First-principles data

crystal & symmetry & method & capacity for Li down to 1.5 V [mAh/g] & change of volume with Li down to 1.5 V [%] \\
\hline
tetragonal Co$_{2}$PO$_{4}$ & I$\bar{4}$2d, tetragonal & r²SCAN & 378 & 26 \\